First-principles data

Cs2SiI6 (space group Fm-3m)
functional: r²SCAN+rVV10
density: 4.78 g/cm^3
decomposition energy ΔEd (compound minus competing phases): 56 meV per atom
cohesive energy per atom: 2.64 eV/atom

PrMg5Pt2 (space group Immm)
functional: r2SCAN
density: 6.30 g/cm^3
decomposition energy ΔEd (compound minus competing phases): 22 meV per atom
electronic density of states at the Fermi level N(EF): 0.48 per eV per atom

Mo3B2S9 (space group P-62m)
functional: r²SCAN+rVV10
density: 3.94 g/cm^3
decomposition energy ΔEd (compound minus competing phases): 29 meV per atom
cohesive energy per atom: 4.94 eV/atom

MgNiP (space group I41md)
functional: r2SCAN
density: 4.23 g/cm^3
decomposition energy ΔEd (compound minus competing phases): 70 meV per atom
cohesive energy per atom: 3.85 eV/atom
electronic density of states at the Fermi level N(EF): 0.40 per eV per atom

BaCrO4 (space group I41/amd)
functional: r²SCAN+U
density: 3.97 g/cm^3
decomposition energy ΔEd (compound minus competing phases): 48 meV per atom
measured: BaCrO4 (phase not stated): density 4.498 g/cm³ (288 K, orthorhombic)

Li5Y3Al2Si4 (space group Immm)
functional: PBE
density: 3.02 g/cm^3
cohesive energy per atom: 3.68 eV/atom
electronic density of states at the Fermi level N(EF): 0.46 per eV per atom

Rb2AgVSe4 (space group Fddd)
functional: PBE
density: 4.09 g/cm^3
decomposition energy ΔEd (compound minus competing phases): -74 meV per atom
cohesive energy per atom: 3.37 eV/atom

cubic NiP2
functional: PBE
density: 4.91 g/cm^3
decomposition energy ΔEd (compound minus competing phases): -31 meV per atom
cohesive energy per atom: 4.31 eV/atom
electronic density of states at the Fermi level N(EF): 0.11 per eV per atom
measured: density 4.86 g/cm³ (pyrite, 298 K)

ThTe2I2 (space group C2/m)
functional: r²SCAN+rVV10
density: 6.10 g/cm^3
decomposition energy ΔEd (compound minus competing phases): -10 meV per atom

Al3PS3 (space group Cc)
functional: r²SCAN+rVV10
density: 2.31 g/cm^3
decomposition energy ΔEd (compound minus competing phases): 25 meV per atom
cohesive energy per atom: 4.51 eV/atom

Cs3Rb3Au2(N3)4 (space group P2/m)
functional: r²SCAN+rVV10
density: 4.40 g/cm^3
decomposition energy ΔEd (compound minus competing phases): 39 meV per atom
cohesive energy per atom: 3.73 eV/atom

LaMgTl (space group P63mc)
functional: PBE
density: 7.00 g/cm^3
decomposition energy ΔEd (compound minus competing phases): 27 meV per atom
cohesive energy per atom: 2.93 eV/atom
electronic density of states at the Fermi level N(EF): 0.17 per eV per atom